First-principles data

At the HSE12s level, a substitutional Mn impurity at the Co site (Mn(Co)) (6-fold site) in inverse spinel NiCo2O4 (space group Imma) (1 in 8) (remark: doubtful: the run may have ended in a false, metastable or unconverged electronic or spin state) shows an electronic density of states near the Fermi level (within about 0.4 eV) of 0.106 states/eV per atom and a spin polarization around the Fermi energy of 100 %.

At the PBEsol level, a neutral Al self-interstitial (Al(i)) in ZrTa3Al2C2 (space group P3m1) (32-atom cell) shows an electronic density of states near the Fermi level (within about 0.4 eV) of 0.300 states/eV per atom.

At the r2SCAN level, a neutral Pd-on-Pt antisite (Pd(Pt)) (next to 4 Pd, 6 Pt and 2 V) in VPt4Pd2 (space group C2/m) (28-atom cell) shows an electronic density of states near the Fermi level (within about 0.4 eV) of 0.963 states/eV per atom.

At the HSE06 level, a substitutional Mo impurity at the Al site (Mo(Al)) in PdAl2 (space group Fm-3m) (1 in 32) shows an electronic density of states near the Fermi level (within about 0.4 eV) of 0.340 states/eV per atom.